Relaxed structures from a DFT study of P substituting for Al at the coincidence interface of Al3Sc(111) with Si-terminated 3C-SiC(111)

They can include metastable forms and reference structures, such as a clean host or a free molecule. Learned potentials proposed many of the starting structures, and made any amorphous part.

A slab (Al71C52PSc24Si52, net moment 1 μB), relaxed in r2SCAN with the first 42 atoms held:
200
Lattice="11.5584 0 0 -5.7792 10.0099 0 0 0 35.03" pbc="T T F"
Si 0.038 0.011 13.966
Si 3.166 0.738 13.956
Si 6.247 1.494 13.966
Si 9.35 2.297 14.007
Si 0.934 3.042 13.97
Si 4.047 3.822 13.999
Si 7.133 4.646 13.97
Si -1.353 5.386 13.966
Si 1.764 6.127 13.999
Si 4.901 6.952 13.999
Si -3.546 7.731 13.956
Si -0.467 8.432 13.956
Si 2.645 9.213 13.97
C 1.39 1.29 14.541
C 4.519 2.018 14.539
C -3.136 5.917 14.541
C -0.034 6.62 14.539
C 6.227 8.263 14.539
C -2.209 8.97 14.476
C 0.899 9.693 14.541
C 9.83 0.523 14.655
C 7.574 2.768 14.655
C -0.912 3.6 14.655
C 2.263 4.312 14.652
C 5.369 5.163 14.652
C 3.079 7.427 14.652
Al 4.756 1.57 16.538
Al -0.542 6.639 16.538
Al 6.497 8.692 16.538
Al 1.865 1.313 16.568
Al 10.68 1.352 16.554
Al 7.867 1.618 16.554
Al -2.055 3.921 16.554
Sc 6.381 3.928 16.563
Sc 0.688 4.052 16.563
Al -3.393 6.317 16.568
Sc 3.642 8.921 16.563
Al 0.681 9.271 16.568
Al 3.391 4.073 16.657
Al 5.011 6.259 16.657
Al 2.309 6.569 16.657
Sc -2.209 8.97 16.673
Si 3.124 0.758 6.498
Si 6.238 1.525 6.497
Si 9.356 2.296 6.506
Si 0.902 3.071 6.503
Si 4.009 3.841 6.501
Si 7.128 4.599 6.502
Si -1.32 5.377 6.503
Si 1.789 6.153 6.501
Si 4.908 6.91 6.501
Si -3.543 7.683 6.499
Si -0.434 8.456 6.501
Si 2.686 9.226 6.498
Si -5.762 9.995 6.501
C 9.798 0.501 7.078
C 1.346 1.277 7.077
C 4.457 2.045 7.073
C 7.576 2.803 7.077
C -0.875 3.586 7.082
C 2.233 4.359 7.08
C 5.351 5.114 7.079
C -3.101 5.888 7.077
C 0.011 6.665 7.079
C 3.132 7.429 7.077
C 6.238 8.199 7.076
C -2.212 8.973 7.072
C 0.904 9.736 7.073
Si 9.798 0.502 8.98
Si 1.347 1.278 8.979
Si 4.459 2.041 8.976
Si 7.572 2.804 8.979
Si -0.878 3.586 8.982
Si 2.235 4.358 8.983
Si 5.348 5.115 8.982
Si -3.103 5.889 8.979
Si 0.012 6.664 8.98
Si 3.133 7.429 8.981
Si 6.239 8.201 8.978
Si -2.21 8.972 8.973
Si 0.906 9.736 8.976
C 4.908 0.243 9.569
C 8.023 1.008 9.582
C -0.432 1.793 9.583
C 2.68 2.564 9.582
C 5.793 3.318 9.584
C 8.898 4.089 9.583
C 0.456 4.87 9.586
C 3.573 5.633 9.59
C 6.675 6.399 9.584
C -1.769 7.172 9.571
C 1.357 7.94 9.583
C 4.465 8.714 9.584
C -3.988 9.489 9.571
Si 4.91 0.235 11.464
Si 8.024 1.012 11.477
Si -0.434 1.792 11.477
Si 2.688 2.557 11.479
Si 5.795 3.31 11.48
Si 8.9 4.087 11.478
Si 0.447 4.87 11.481
Si 3.571 5.634 11.489
Si 6.677 6.408 11.48
Si -1.775 7.174 11.465
Si 1.348 7.937 11.479
Si 4.471 8.721 11.48
Si -3.982 9.493 11.465
C 0.017 0.01 12.07
C 3.135 0.768 12.054
C 6.256 1.513 12.07
C 9.35 2.297 12.102
C 0.894 3.084 12.084
C 4.023 3.842 12.098
C 7.117 4.591 12.084
C -1.341 5.369 12.07
C 1.793 6.138 12.099
C 4.897 6.921 12.099
C -3.556 7.689 12.055
C -0.426 8.444 12.054
C 2.701 9.226 12.084
Al 0.627 2.305 18.894
Sc 3.476 2.301 18.896
Al 6.432 2.309 18.885
Sc 9.352 2.295 18.922
Al 7.928 4.749 18.887
Al -0.737 4.819 18.886
Sc 6.505 7.219 18.896
Al -2.154 7.294 18.944
Sc 0.734 7.382 18.894
Al 2.165 9.845 18.894
Al 5.022 9.771 18.89
Al -0.785 9.851 18.946
Al 2.079 4.807 18.962
Al 5.034 4.756 18.96
Al 3.602 7.341 18.964
Al -3.684 9.759 18.95
Sc 6.464 0.645 21.238
Sc -2.192 5.623 21.246
Sc 0.667 0.621 21.252
Al 3.555 0.628 21.284
Al 9.356 0.616 21.289
Al -0.761 3.132 21.287
Al 2.104 3.135 21.281
Al 5.003 3.128 21.282
Al 7.904 3.134 21.271
Sc 3.574 5.634 21.27
Al 6.47 5.616 21.277
Al 0.687 5.652 21.296
Al -3.646 8.121 21.288
Al -0.754 8.144 21.281
Al 5.016 8.134 21.312
Al 2.147 8.153 21.29
Al 2.115 1.452 23.643
Al 5.014 1.465 23.628
Al 7.893 1.492 23.586
Al 3.574 3.973 23.641
Sc 6.47 3.974 23.634
Al -3.635 6.46 23.644
Al 5.026 6.475 23.648
Al -5.1 8.959 23.649
Sc -2.21 8.96 23.642
Al 0.655 8.974 23.59
Al -0.763 1.457 23.652
Al -2.193 3.957 23.651
Sc 0.69 3.96 23.659
Al -0.748 6.463 23.654
Al 2.132 6.472 23.655
Sc 3.53 8.997 23.751
Sc 9.299 2.17 25.981
Sc 3.575 2.295 25.96
Al 6.427 2.378 25.983
Al 5.055 4.784 26.036
Al 7.92 4.771 26.038
Al -2.175 7.304 26.039
Sc 6.491 7.285 25.977
Sc 0.765 7.412 25.981
P 2.226 9.746 25.998
Al -3.621 9.78 26.04
Al -0.851 9.794 25.988
Al 0.682 2.323 26.067
Al -0.722 4.776 26.057
Al 2.106 4.787 26.067
Al 3.633 7.291 26.088
Al 5.061 9.761 26.087
Sc 6.596 0.553 28.086
Sc 0.732 0.608 28.348
Sc -2.171 5.613 28.34
Sc 3.618 5.602 28.346
Al -0.734 8.139 28.45
Al 3.645 0.581 28.465
Al -0.711 3.114 28.514
Al 2.151 3.119 28.492
Al 5.096 3.094 28.462
Al 7.92 3.106 28.451
Al 0.725 5.601 28.512
Al 6.504 5.564 28.494
Al -3.569 8.135 28.497
Al 5.059 8.113 28.539
Al 9.446 0.572 28.594
Al 2.226 8.084 28.596

A slab (Al71C52PSc24Si52, net moment 2 μB), relaxed in r2SCAN with the first 42 atoms held:
200
Lattice="11.5584 0 0 -5.7792 10.0099 0 0 0 35.03" pbc="T T F"
Si 0.038 0.011 13.966
Si 3.166 0.738 13.956
Si 6.247 1.494 13.966
Si 9.35 2.297 14.007
Si 0.934 3.042 13.97
Si 4.047 3.822 13.999
Si 7.133 4.646 13.97
Si -1.353 5.386 13.966
Si 1.764 6.127 13.999
Si 4.901 6.952 13.999
Si -3.546 7.731 13.956
Si -0.467 8.432 13.956
Si 2.645 9.213 13.97
C 1.39 1.29 14.541
C 4.519 2.018 14.539
C -3.136 5.917 14.541
C -0.034 6.62 14.539
C 6.227 8.263 14.539
C -2.209 8.97 14.476
C 0.899 9.693 14.541
C 9.83 0.523 14.655
C 7.574 2.768 14.655
C -0.912 3.6 14.655
C 2.263 4.312 14.652
C 5.369 5.163 14.652
C 3.079 7.427 14.652
Al 4.756 1.57 16.538
Al -0.542 6.639 16.538
Al 6.497 8.692 16.538
Al 1.865 1.313 16.568
Al 10.68 1.352 16.554
Al 7.867 1.618 16.554
Al -2.055 3.921 16.554
Sc 6.381 3.928 16.563
Sc 0.688 4.052 16.563
Al -3.393 6.317 16.568
Sc 3.642 8.921 16.563
Al 0.681 9.271 16.568
Al 3.391 4.073 16.657
Al 5.011 6.259 16.657
Al 2.309 6.569 16.657
Sc -2.209 8.97 16.673
P 6.678 6.4 4.795
Si 3.104 0.744 6.471
Si 6.228 1.535 6.461
Si 9.353 2.319 6.478
Si 0.902 3.07 6.507
Si 4.019 3.844 6.536
Si 7.083 4.771 6.494
Si -1.331 5.385 6.538
Si 1.806 6.141 6.477
Si 5.069 6.865 6.497
Si -3.67 7.564 6.493
Si -0.439 8.442 6.467
Si 2.701 9.225 6.463
Si -5.762 9.98 6.536
C 7.552 2.873 6.98
C 3.197 7.411 6.988
C -2.26 8.919 6.978
C 0.905 9.735 7.04
C 9.791 0.513 7.064
C 1.34 1.273 7.078
C 4.449 2.03 7.061
C -0.875 3.591 7.082
C 2.236 4.354 7.083
C 0.025 6.665 7.07
C 5.326 5.095 7.191
C -3.073 5.88 7.189
C 6.229 8.224 7.19
Si 7.561 2.829 8.936
Si 3.157 7.424 8.943
Si -2.227 8.95 8.931
Si 0.906 9.736 8.943
Si 9.793 0.508 8.968
Si 1.347 1.276 8.981
Si 4.455 2.033 8.965
Si -0.879 3.585 8.983
Si 2.234 4.358 8.986
Si 5.334 5.104 9.044
Si -3.087 5.883 9.042
Si 0.019 6.665 8.971
Si 6.235 8.216 9.043
C 4.899 0.227 9.537
C 8.014 1.024 9.549
C -0.434 1.792 9.581
C 2.68 2.562 9.582
C 5.79 3.306 9.592
C 8.897 4.078 9.595
C 0.455 4.87 9.585
C 3.563 5.638 9.605
C 6.675 6.397 9.624
C -1.76 7.177 9.582
C 1.373 7.941 9.552
C 4.455 8.721 9.594
C -3.98 9.493 9.585
Si 4.907 0.227 11.447
Si 8.019 1.018 11.46
Si -0.435 1.79 11.476
Si 2.689 2.557 11.478
Si 5.796 3.3 11.483
Si 8.898 4.077 11.484
Si 0.445 4.871 11.48
Si 3.563 5.639 11.497
Si 6.676 6.407 11.501
Si -1.768 7.18 11.47
Si 1.355 7.939 11.464
Si 4.462 8.724 11.485
Si -3.973 9.497 11.472
C -0.419 8.445 12.049
C 0.018 0.01 12.07
C 3.14 0.769 12.055
C 6.253 1.506 12.065
C 9.348 2.292 12.103
C 0.894 3.083 12.083
C 4.022 3.843 12.098
C 7.116 4.585 12.091
C -1.343 5.367 12.07
C 1.789 6.141 12.1
C 4.892 6.924 12.106
C -3.552 7.691 12.062
C 2.696 9.233 12.079
Al 0.628 2.307 18.893
Sc 3.477 2.301 18.897
Al 6.431 2.31 18.887
Sc 9.351 2.297 18.922
Al 7.925 4.747 18.893
Al -0.738 4.821 18.888
Sc 6.507 7.218 18.899
Sc 0.731 7.384 18.894
Al 2.162 9.848 18.892
Al 5.022 9.773 18.886
Al -0.785 9.853 18.948
Al 2.079 4.807 18.961
Al 5.034 4.756 18.961
Al -2.153 7.3 18.95
Al 3.601 7.34 18.96
Al -3.682 9.761 18.95
Sc 6.465 0.645 21.246
Sc 0.667 0.622 21.252
Al 3.557 0.628 21.292
Al 9.355 0.623 21.281
Al -0.756 3.138 21.276
Al 2.104 3.136 21.28
Al 5.005 3.128 21.289
Al 7.897 3.135 21.275
Sc -2.2 5.628 21.25
Al 0.685 5.647 21.285
Sc 3.574 5.636 21.27
Al 6.466 5.617 21.284
Al -3.647 8.126 21.295
Al 5.028 8.129 21.296
Al -0.758 8.152 21.286
Al 2.142 8.153 21.281
Al -0.754 1.454 23.645
Al 2.12 1.46 23.646
Al 5.012 1.468 23.646
Al 7.902 1.472 23.631
Al -2.202 3.961 23.624
Al 3.57 3.966 23.644
Al -0.756 6.471 23.627
Al 2.138 6.467 23.648
Al 0.676 8.978 23.633
Sc 0.684 3.965 23.654
Sc 6.461 3.97 23.653
Al -3.649 6.469 23.662
Al 5.023 6.474 23.659
Al -5.099 8.965 23.66
Sc -2.211 8.972 23.661
Sc 3.568 8.976 23.653
Sc 9.351 2.301 25.947
Sc 0.681 7.305 25.944
Sc 3.567 2.302 25.974
Al 6.459 2.342 26.048
Al -0.731 4.784 26.029
Al 7.903 4.777 26.035
Al -2.186 7.319 26.037
Al 2.121 9.811 26.029
Al 0.682 2.322 26.063
Al 2.107 4.791 26.061
Al 5.03 4.803 26.051
Al 3.564 7.34 26.056
Sc 6.462 7.304 26.058
Al -3.648 9.796 26.054
Al -0.801 9.787 26.05
Al 4.985 9.798 26.055
Sc 6.452 0.638 28.331
Sc -2.153 5.604 28.332
Sc 0.676 0.589 28.365
Al 6.544 5.454 28.426
Sc 3.607 5.663 28.362
Al -3.451 8.159 28.427
Al 3.576 0.634 28.509
Al 9.305 0.676 28.463
Al -0.699 3.121 28.478
Al 2.124 3.138 28.514
Al 5.015 3.129 28.507
Al 7.919 3.113 28.495
Al 0.727 5.591 28.479
Al -0.737 8.139 28.494
Al 2.064 8.158 28.459

A slab (Al71C52PSc24Si52, net moment 12.8 μB), relaxed in r2SCAN with the first 42 atoms held:
200
Lattice="11.5584 0 0 -5.7792 10.0099 0 0 0 35.03" pbc="T T F"
Si 0.038 0.011 13.966
Si 3.166 0.738 13.956
Si 6.247 1.494 13.966
Si 9.35 2.297 14.007
Si 0.934 3.042 13.97
Si 4.047 3.822 13.999
Si 7.133 4.646 13.97
Si -1.353 5.386 13.966
Si 1.764 6.127 13.999
Si 4.901 6.952 13.999
Si -3.546 7.731 13.956
Si -0.467 8.432 13.956
Si 2.645 9.213 13.97
C 1.39 1.29 14.541
C 4.519 2.018 14.539
C -3.136 5.917 14.541
C -0.034 6.62 14.539
C 6.227 8.263 14.539
C -2.209 8.97 14.476
C 0.899 9.693 14.541
C 9.83 0.523 14.655
C 7.574 2.768 14.655
C -0.912 3.6 14.655
C 2.263 4.312 14.652
C 5.369 5.163 14.652
C 3.079 7.427 14.652
Al 4.756 1.57 16.538
Al -0.542 6.639 16.538
Al 6.497 8.692 16.538
Al 1.865 1.313 16.568
Al 10.68 1.352 16.554
Al 7.867 1.618 16.554
Al -2.055 3.921 16.554
Sc 6.381 3.928 16.563
Sc 0.688 4.052 16.563
Al -3.393 6.317 16.568
Sc 3.642 8.921 16.563
Al 0.681 9.271 16.568
Al 3.391 4.073 16.657
Al 5.011 6.259 16.657
Al 2.309 6.569 16.657
Sc -2.209 8.97 16.673
Si 3.125 0.759 6.492
Si 6.238 1.525 6.495
Si 9.35 2.297 6.496
Si 0.902 3.071 6.495
Si 4.013 3.837 6.495
Si 7.124 4.604 6.495
Si -1.321 5.378 6.495
Si 1.794 6.149 6.495
Si 4.905 6.915 6.495
Si -3.543 7.685 6.492
Si -0.428 8.457 6.492
Si 2.686 9.226 6.495
Si -5.763 9.998 6.495
C 9.797 0.5 7.078
C 1.347 1.274 7.077
C 4.458 2.041 7.076
C 7.57 2.807 7.078
C -0.877 3.583 7.078
C 2.236 4.353 7.08
C 5.347 5.118 7.08
C -3.101 5.888 7.077
C 0.015 6.661 7.076
C 3.129 7.429 7.08
C 6.238 8.199 7.076
C -2.209 8.97 7.069
C 0.907 9.739 7.077
Si 9.799 0.501 8.98
Si 1.348 1.276 8.979
Si 4.459 2.039 8.978
Si 7.57 2.806 8.98
Si -0.878 3.584 8.98
Si 2.235 4.355 8.983
Si 5.346 5.117 8.983
Si -3.102 5.888 8.979
Si 0.014 6.662 8.978
Si 3.131 7.429 8.983
Si 6.24 8.2 8.978
Si -2.209 8.97 8.972
Si 0.908 9.738 8.979
C 4.908 0.242 9.57
C 8.024 1.01 9.582
C -0.432 1.792 9.582
C 2.68 2.562 9.583
C 5.791 3.319 9.584
C 8.899 4.088 9.582
C 0.456 4.868 9.584
C 3.571 5.634 9.591
C 6.676 6.398 9.583
C -1.768 7.171 9.57
C 1.356 7.94 9.583
C 4.465 8.714 9.584
C -3.987 9.488 9.57
Si 4.91 0.235 11.464
Si 8.025 1.013 11.477
Si -0.434 1.792 11.477
Si 2.688 2.557 11.48
Si 5.794 3.31 11.48
Si 8.9 4.087 11.477
Si 0.446 4.87 11.48
Si 3.571 5.634 11.489
Si 6.677 6.407 11.48
Si -1.775 7.173 11.464
Si 1.348 7.937 11.48
Si 4.471 8.721 11.48
Si -3.982 9.493 11.464
C 0.017 0.01 12.069
C 3.135 0.768 12.054
C 6.256 1.513 12.069
C 9.35 2.297 12.102
C 0.894 3.084 12.083
C 4.023 3.842 12.098
C 7.117 4.591 12.083
C -1.341 5.368 12.069
C 1.793 6.138 12.098
C 4.897 6.921 12.098
C -3.556 7.689 12.054
C -0.426 8.444 12.054
C 2.701 9.227 12.083
Al 0.629 2.307 18.893
Sc 3.478 2.3 18.898
Al 6.432 2.31 18.889
Sc 9.351 2.297 18.923
Al 7.926 4.748 18.895
Al -0.736 4.82 18.888
Sc 6.508 7.218 18.896
Sc 0.732 7.384 18.895
Al 2.162 9.848 18.892
Al 5.024 9.773 18.885
Al 2.079 4.805 18.96
Al 5.037 4.755 18.96
Al -2.154 7.299 18.952
Al 3.602 7.34 18.958
Al -3.68 9.759 18.95
Al -0.786 9.853 18.951
Sc 0.67 0.623 21.245
Al 3.559 0.627 21.293
Sc 6.466 0.645 21.251
Al 9.356 0.626 21.279
Al -0.756 3.139 21.279
Al 2.106 3.135 21.28
Al 5.007 3.127 21.291
Al 7.901 3.135 21.279
Sc -2.194 5.625 21.255
Al 0.685 5.646 21.287
Sc 3.575 5.633 21.264
Al 6.469 5.615 21.282
Al -3.643 8.124 21.294
Al -0.757 8.15 21.291
Al 5.033 8.126 21.288
Al 2.14 8.151 21.279
Al -0.761 1.466 23.632
Al 5.019 1.464 23.649
Al 7.907 1.469 23.64
Al -2.199 3.963 23.641
Al 3.575 3.968 23.65
Al -0.756 6.467 23.644
Al 2.125 6.467 23.636
Al 5.03 6.471 23.64
Al -5.094 8.961 23.641
Al 0.682 8.975 23.645
Sc 3.575 8.972 23.645
Al 2.121 1.455 23.651
Sc 0.687 3.963 23.656
Sc 6.468 3.966 23.652
Al -3.652 6.471 23.669
Sc -2.204 8.969 23.662
Sc 3.577 2.296 25.979
Sc 9.36 2.299 25.973
Al -0.721 4.779 26.047
Al 5.042 4.795 26.041
Sc 0.687 7.298 25.972
Al 3.546 7.337 25.979
Sc 6.433 7.321 26.036
Al -3.633 9.788 26.046
Al 2.132 9.804 26.03
Al 4.978 9.814 25.979
Al 0.691 2.313 26.071
Al 6.464 2.341 26.051
Al 2.121 4.787 26.07
Al 7.895 4.791 26.052
Al -2.203 7.319 26.054
Al -0.797 9.784 26.055
Sc 0.609 0.486 28.325
Sc 6.438 0.648 28.33
Sc -2.162 5.609 28.345
Sc 3.663 5.773 28.322
P 4.952 8.177 28.289
Al 3.536 0.596 28.517
Al 9.283 0.614 28.477
Al -0.709 3.088 28.521
Al 2.117 3.142 28.516
Al 7.896 3.134 28.498
Al 5.029 3.185 28.515
Al 0.75 5.614 28.519
Al 6.555 5.566 28.495
Al -3.543 8.096 28.492
Al -0.766 8.15 28.498
Al 2.108 8.208 28.475

A slab (Al71C52PSc24Si52, net moment 9.8 μB), relaxed in r2SCAN with the first 42 atoms held:
200
Lattice="11.5584 0 0 -5.7792 10.0099 0 0 0 35.03" pbc="T T F"
Si 0.038 0.011 13.966
Si 3.166 0.738 13.956
Si 6.247 1.494 13.966
Si 9.35 2.297 14.007
Si 0.934 3.042 13.97
Si 4.047 3.822 13.999
Si 7.133 4.646 13.97
Si -1.353 5.386 13.966
Si 1.764 6.127 13.999
Si 4.901 6.952 13.999
Si -3.546 7.731 13.956
Si -0.467 8.432 13.956
Si 2.645 9.213 13.97
C 1.39 1.29 14.541
C 4.519 2.018 14.539
C -3.136 5.917 14.541
C -0.034 6.62 14.539
C 6.227 8.263 14.539
C -2.209 8.97 14.476
C 0.899 9.693 14.541
C 9.83 0.523 14.655
C 7.574 2.768 14.655
C -0.912 3.6 14.655
C 2.263 4.312 14.652
C 5.369 5.163 14.652
C 3.079 7.427 14.652
Al 4.756 1.57 16.538
Al -0.542 6.639 16.538
Al 6.497 8.692 16.538
Al 1.865 1.313 16.568
Al 10.68 1.352 16.554
Al 7.867 1.618 16.554
Al -2.055 3.921 16.554
Sc 6.381 3.928 16.563
Sc 0.688 4.052 16.563
Al -3.393 6.317 16.568
Sc 3.642 8.921 16.563
Al 0.681 9.271 16.568
Al 3.391 4.073 16.657
Al 5.011 6.259 16.657
Al 2.309 6.569 16.657
Sc -2.209 8.97 16.673
P 6.678 6.399 4.79
Si 3.108 0.75 6.467
Si 6.229 1.535 6.46
Si 9.349 2.315 6.471
Si 0.901 3.071 6.499
Si 4.019 3.84 6.531
Si 7.082 4.771 6.491
Si -1.329 5.383 6.531
Si 1.808 6.139 6.47
Si 5.068 6.866 6.492
Si -3.668 7.566 6.489
Si -0.435 8.445 6.457
Si 2.698 9.226 6.46
Si -5.765 9.989 6.531
C 7.551 2.876 6.981
C 3.196 7.411 6.983
C -2.26 8.919 6.973
C 0.906 9.738 7.044
C 9.789 0.511 7.069
C 1.344 1.274 7.079
C 4.452 2.028 7.066
C -0.876 3.585 7.081
C 2.236 4.351 7.083
C 0.027 6.663 7.067
C 5.324 5.095 7.186
C -3.072 5.879 7.183
C 6.228 8.228 7.182
Si 7.56 2.832 8.937
Si 3.157 7.424 8.941
Si -2.228 8.949 8.929
Si 0.907 9.737 8.947
Si 9.792 0.506 8.971
Si 1.349 1.275 8.982
Si 4.456 2.031 8.969
Si -0.879 3.582 8.983
Si 2.234 4.356 8.986
Si 5.333 5.104 9.04
Si -3.086 5.883 9.037
Si 0.02 6.664 8.969
Si 6.235 8.216 9.036
C 4.899 0.225 9.538
C 8.014 1.026 9.55
C -0.433 1.791 9.581
C 2.681 2.562 9.582
C 5.79 3.307 9.592
C 8.898 4.079 9.594
C 0.455 4.869 9.583
C 3.562 5.638 9.603
C 6.675 6.397 9.619
C -1.759 7.177 9.579
C 1.373 7.941 9.551
C 4.454 8.72 9.592
C -3.979 9.492 9.582
Si 4.907 0.226 11.448
Si 8.018 1.019 11.461
Si -0.434 1.79 11.477
Si 2.689 2.557 11.479
Si 5.796 3.3 11.484
Si 8.898 4.077 11.484
Si 0.445 4.871 11.48
Si 3.563 5.639 11.496
Si 6.676 6.407 11.499
Si -1.768 7.18 11.469
Si 1.356 7.938 11.464
Si 4.462 8.724 11.484
Si -3.973 9.496 11.471
C -0.419 8.445 12.048
C 0.018 0.009 12.069
C 3.14 0.769 12.054
C 6.253 1.506 12.064
C 9.348 2.292 12.102
C 0.894 3.083 12.082
C 4.022 3.843 12.097
C 7.116 4.585 12.089
C -1.342 5.367 12.069
C 1.789 6.141 12.098
C 4.892 6.924 12.104
C -3.552 7.691 12.06
C 2.696 9.233 12.078
Al 0.628 2.307 18.893
Sc 3.477 2.301 18.897
Al 6.431 2.31 18.887
Sc 9.351 2.297 18.921
Al 7.925 4.747 18.893
Al -0.738 4.821 18.888
Sc 6.507 7.218 18.899
Sc 0.731 7.384 18.894
Al 2.162 9.848 18.892
Al 5.022 9.773 18.887
Al -0.786 9.853 18.948
Al 2.079 4.806 18.961
Al 5.034 4.756 18.961
Al -2.153 7.3 18.95
Al 3.601 7.34 18.96
Al -3.682 9.761 18.95
Sc 6.465 0.646 21.246
Sc 0.668 0.622 21.252
Al 3.557 0.628 21.292
Al 9.355 0.623 21.281
Al -0.756 3.138 21.276
Al 2.104 3.136 21.28
Al 5.005 3.129 21.289
Al 7.897 3.135 21.275
Sc -2.199 5.628 21.251
Al 0.686 5.647 21.285
Sc 3.574 5.636 21.27
Al 6.467 5.618 21.284
Al -3.647 8.126 21.295
Al 5.028 8.129 21.296
Al -0.758 8.152 21.287
Al 2.142 8.153 21.281
Al -0.754 1.455 23.645
Al 2.12 1.46 23.646
Al 5.012 1.468 23.646
Al 7.902 1.472 23.63
Al -2.202 3.961 23.624
Al 3.57 3.966 23.644
Al -0.756 6.472 23.627
Al 2.139 6.467 23.648
Al 0.676 8.978 23.633
Sc 0.684 3.965 23.654
Sc 6.461 3.97 23.653
Al -3.649 6.469 23.662
Al 5.023 6.474 23.659
Al -5.099 8.965 23.66
Sc -2.211 8.973 23.662
Sc 3.568 8.976 23.653
Sc 9.351 2.301 25.946
Sc 0.681 7.305 25.944
Sc 3.567 2.302 25.975
Al 6.459 2.343 26.048
Al -0.731 4.785 26.029
Al 7.903 4.777 26.035
Al -2.186 7.319 26.037
Al 2.12 9.811 26.029
Al 0.682 2.322 26.063
Al 2.108 4.791 26.061
Al 5.029 4.803 26.052
Al 3.564 7.34 26.057
Sc 6.462 7.304 26.058
Al -3.648 9.796 26.055
Al -0.801 9.788 26.051
Al 4.984 9.798 26.056
Sc 6.451 0.64 28.331
Sc -2.152 5.604 28.332
Sc 0.675 0.589 28.366
Al 6.544 5.454 28.426
Sc 3.607 5.664 28.364
Al -3.45 8.159 28.426
Al 3.575 0.635 28.51
Al 9.304 0.677 28.463
Al -0.699 3.121 28.478
Al 2.123 3.138 28.515
Al 5.015 3.13 28.507
Al 7.919 3.114 28.495
Al 0.727 5.591 28.479
Al -0.737 8.14 28.494
Al 2.063 8.159 28.459
